Simulation summary

polar o-Hf₀.₅Zr₀.₅O₂ with 6.25% of the cations replaced by Y and 1.56% of the O sites left vacant as compensation, (001) film at 0% biaxial strain, one quasi-random Hf15Zr15Y2O63 cell, uniform polarization reversal with oxygen crossing the cation planes, through Pbcm / LDA (remark: the same calculation in r2SCAN+rVV10 missed its lab check; real films switch at far lower fields) / intrinsic coercive field from the path's steepest slope (forward) 18.0 MV/cm / intrinsic coercive field from the path's steepest slope (backward) 17.3 MV/cm